Computed values

Ti$_{5}$Co$_{4}$Al intermetallic (space group P4/mmm), (101) surface plane, 5.7 Å film / DFT-PBEsol / surface energy: 2.51 J/m2
HfMoN2 (space group P-6m2), (11-20) surface, 8.8 Å film / PET-OMAD-S (machine-learned potential) / surface energy: 2.29 J/m2
CuTa2O6 (space group P-1), (100) surface, 10.9 Å film / r2SCAN+rVV10 (remark: not the ground state; doubtful: it includes the strain energy of another functional's geometry) / surface energy: 1.09 J/m2
Sc$_{5}$RuAu$_{4}$ intermetallic (space group P4/mmm), (101) surface plane, 12.9 Å film / DFT-PBEsol / surface energy: 1.72 J/m2
IrNi$_{5}$ intermetallic (space group P-62m), (10-10) surface plane, 15.0 Å film / hybrid DFT (HSE06) (remark: doubtful: it includes the strain energy of another functional's geometry) / surface energy: 1.37 J/m2
Mg$_{4}$RhPd$_{2}$Au intermetallic (space group R-3m), (11-20) surface plane, 6.7 Å film / PET-OMat-S (machine-learned potential) / surface energy: 1.05 J/m2
Ti$_{4}$VBi$_{2}$ intermetallic (space group I4/mcm), (101) surface plane, 11.4 Å film / MACE-MPA-0 (machine-learned potential) / surface energy: 1.24 J/m2
Ti$_{5}$Ru$_{6}$As (titanium ruthenium arsenide) (space group Immm), (001) surface plane, 19.3 Å film / DFT (r2SCAN) / surface energy: 2.84 J/m2